{"formula": "Os", "sg": "#194", "case": "ruthenium diffusing by the vacancy mechanism, substituting for Os, as a complex with a vacant Os site", "xc": "r²SCAN", "remark": "this method missed its lab check on differences between solutes", "activation energy of diffusion with equilibrium vacancies [eV]": 6.45, "diffusion activation energy at constant vacancy concentration [eV]": 3.18}
{"formula": "amorphous Al₂O₃ surface bearing 7.2 OH groups per nm²", "case": "inhibitor layer of iodoethane (bound by EtI + H* → C2H5* + HI), 1.11 nm² periodic slab model", "xc": "HSE06-D3(BJ)//r2SCAN+rVV10", "remark": "r2SCAN+rVV10 missed its lab check on layers' densities and losses; one patch of a glass that a learned potential made; the slab has a lower form", "differential adsorption reaction energy per molecule, 0 → 0.9 molecules/nm² (negative = exothermic) [eV]": 0.22, "differential adsorption reaction energy per molecule, 0.9 → 1.8 molecules/nm² (negative = exothermic) [eV]": 0.33, "differential adsorption reaction energy per molecule, 1.8 → 2.7 molecules/nm² (negative = exothermic) [eV]": 0.26, "differential adsorption reaction energy per molecule, 2.7 → 3.6 molecules/nm² (negative = exothermic) [eV]": 0.32}
{"formula": "low-density a-InGaZnO₄ model with ρ = 5.53 g·cm⁻³", "case": "Ga atom (bonded to 4 O at 1.80 to 1.95 Å), defect-free quenched configuration #1", "xc": "LAK on r2SCAN geometries", "remark": "such values missed their lab check; a learned potential made the glass", "⁷¹Ga quadrupolar coupling constant C_Q [MHz]": 25.5}
{"formula": "amorphous In-Ga-Zn oxide (In:Ga:Zn = 2:1:3)", "case": "O atom (bonded to 2 In, 1 Ga and 1 Zn; 3.63 Å from the defect) at an O vacancy holding one H (charge -1; as H on metal; the missing O was bonded to 2 In and 2 Zn; nearest metals Zn at 1.9 Å, In at 1.9 Å, Zn at 2.3 Å, In at 2.6 Å and Zn at 3.7 Å)", "xc": "r²SCAN", "remark": "such values missed their lab check; a learned potential made the glass; it may ionize in a larger cell; metals trap two of the electrons, and in HSE06 such forms are almost never as stable as charge +1; the sign means little, as η is near 1", "oxygen-17 quadrupolar coupling C_Q [MHz]": -1.88, "EFG tensor asymmetry": 1}